Computed values

Compound	Symmetry	Method	R at λ = 450 nm [%]	R at λ = 550 nm [%]	R at λ = 633 nm [%]	R at λ = 650 nm [%]
Sr2Pd3In2	No. 12	r²SCAN	50	51	59	61
Nb2Ni3B2	No. 65	r²SCAN	53	56	58	59
La2MgZn4Ga3	No. 115	r²SCAN	56	55	56	55
NbPtAuZn	P4mm	r²SCAN	45	54	60	61
YCoAl5	P4/mmm	r²SCAN	54	48	49	50
NiCuZnGa	No. 99	r²SCAN	44	43	56	60
LaMgIn	No. 189	r²SCAN	59	63	63	63
Sr2CoAuN	No. 123	r²SCAN	38	38	33	33
Hf3TiAs4	P3m1	r²SCAN	39	46	52	53
Ti3Rh2Cu	Cmmm	r²SCAN	42	40	46	49
RuRh5B4	No. 12	r²SCAN	48	53	60	61
W3Mo5	No. 229	r²SCAN	58	57	56	57
Ba3Pt7Al2	No. 166	r²SCAN	51	55	56	56
Ni3Ge2	No. 62	r²SCAN	42	51	58	59
CaAgSi2	Cmcm	r²SCAN	42	41	41	40
Sc2Ir3PtSi4	No. 115	r²SCAN	41	45	54	56
TiTaSi2Sb2	No. 99	r²SCAN	53	52	48	48
CuAuBe4	F-43m	r²SCAN	36	44	50	51
Ca5Au3	P63/mcm	r²SCAN	75	77	75	75
PdRhO3	No. 65	r²SCAN	37	37	35	34
V3W3B4	No. 38	r²SCAN	50	57	58	57
Mg3Ga2	No. 71	r²SCAN	79	77	69	67
VIrGe	No. 187	r²SCAN	57	49	53	53
Sc2PdZn16	R3m	r²SCAN	57	54	54	55